Q: What does r2SCAN give for Ir2Si on Si(001), with segregated Ge?
A: The areal energy density of the interface is 0.09 J/m2.